DFT results

1. TeF₆ [Im3̄m], at a pressure of 6 GPa: r2SCAN+D3(BJ) (remark: without LO-TO splitting) top zone-centre optical mode 765 cm⁻¹
2. Sb4Te2S [R-3m]: rVV10 (remark: without LO-TO splitting) top zone-centre optical mode 186 cm⁻¹
3. TlSe-type TlS: r²SCAN (remark: without LO-TO splitting) top zone-centre optical mode 299 cm⁻¹
4. VWAl [P3m1]: MACE-MPA-0 (machine-learned potential) (remark: without LO-TO splitting) top zone-centre optical mode 320 cm⁻¹
5. Mo2IrO6 [P-3m1]: HSE06 (remark: not the ground state; without LO-TO splitting) top zone-centre optical mode 651 cm⁻¹
6. ordered Mg₀.₅Cd₀.₅Se₀.₅Te₀.₅ [R3m], (101̄0)-plane biaxial strain: +2%: GGA-PBEsol (remark: without LO-TO splitting) top zone-centre optical mode 240 cm⁻¹
7. NbRuMo₄ [Cmmm]: HSE06 (remark: without LO-TO splitting) top zone-centre optical mode 262 cm⁻¹
8. GeSc₂S₄ [I4̄m2]: PET-OMAD-S (machine-learned potential) (remark: without LO-TO splitting) top zone-centre optical mode 312 cm⁻¹
9. CdSnSTe [R3m]: SevenNet-l3i5 (machine-learned potential) (remark: without LO-TO splitting) top zone-centre optical mode 217 cm⁻¹
10. Cu₂HfP₂ [P3̄m1], ε_biax = -1.5% in the (0001) plane, all other strains zero: r²SCAN (remark: without LO-TO splitting) top zone-centre optical mode 373 cm⁻¹
11. Ce₃FeSn [Pm3̄m]: PET-OMat-S (machine-learned potential) (remark: without LO-TO splitting) top zone-centre optical mode 135 cm⁻¹
12. ordered Mg₀.₅Hg₀.₅S [P3m1]: PET-MAD-S 1.6 (machine-learned potential) (remark: without LO-TO splitting) top zone-centre optical mode 326 cm⁻¹
13. InF₃ [R3̄c], (0001)-plane biaxial strain: +1.5%: GGA-PBEsol (remark: without LO-TO splitting) top zone-centre optical mode 585 cm⁻¹
14. MnRh₂Sb [I4/mmm]: GGA-PBEsol (remark: without LO-TO splitting) top zone-centre optical mode 215 cm⁻¹
15. KHgTe [C2/m]: MACE-MPA-0 (machine-learned potential) (remark: without LO-TO splitting) top zone-centre optical mode 126 cm⁻¹
16. ordered In₀.₄Al₀.₆P [R3m]: GFN1-xTB (tight binding) (remark: without LO-TO splitting) top zone-centre optical mode 403 cm⁻¹